Simulation summary

| Compound | Symmetry | Case | Functional | Remark | Result |
|---|---|---|---|---|---|
| FeSO4 | Pnma | neutral Li interstitial, 48-atom cell, from the pure elements | SOGGA | doubtful: it includes the strain energy of another functional's geometry | formation energy -1.3 eV |
| Rh2NiGa3 | P4/mmm, #123 | neutral Ni vacancy defect, calculated in a cell of 24 atoms | HSEsol | - | density of states within about 0.4 eV of the Fermi level 0.282 states/eV per atom |
| Ti6CoS2 | P-62m, #189 | (10-10) surface, 11.6 Å thin film | vdW-DF-cx | - | magnetic moment 0.1 μB per atom |
| Y2SiSe | R-3m | (11-20) surface, 10.1 Å film | DFT-LDA | - | work function 3.5 eV |
| Mg2Zn3S2Te3 | R3m, #160 | (11-20) surface, 8.4 Å thin film | DFT (PBEsol) | - | surface energy 0.3 J/m² |
| TiCr2 | - | (10-10) film, about 8 Å thick, with Fe for the outermost Cr | r2SCAN meta-GGA | doubtful | magnetic moment 0.2 μB per atom |
| Ti3Mo2Zn | - | slab model of the (101) surface, film thickness ~9 Å, {310}-oriented with respect to the parent cubic axes | optB86b-vdW | - | density of states within about 0.2 eV of the Fermi level 1.145 states/eV per atom |
| Mg3RuZn8 | P3m1, #156 | - | HSE12s | - | density of states within about 0.4 eV of the Fermi level 0.205 states/eV per atom |
| TiTaB3 | Cmcm, #63 | (001) surface, 10.7 Å thin film | SCAN+rVV10 | doubtful: it includes the strain energy of another functional's geometry | surface energy 4.1 J/m² |
| Hf3SnO8 | P-43m, #215 | - | DFT (PBEsol) | - | bulk modulus 238 GPa |
| Ga2TeS | - | sheet | DFT (PBEsol) | doubtful | ionization energy 4.8 eV |
| Sr3Ag8In3 | C2/m, #12 | neutral In vacancy defect (next to 6 Ag and 2 In), 28-atom supercell, referenced to the pure elements | HSE06 hybrid DFT | doubtful: it includes the strain energy of another functional's geometry | formation energy 0.9 eV |